## tetragonal LaCoPdAs2 (P4/nmm)
r2SCAN results
5d orbital population per La atom (occupied states): 2.2
4f orbital population per La atom (occupied states): 0.2
occupied La 4f band center relative to the Fermi level: -2.00 eV
3d orbital population per Co atom (occupied states): 8.0
occupied Co 3d band center relative to the Fermi level: -1.76 eV
4d orbital population per Pd atom (occupied states): 9.3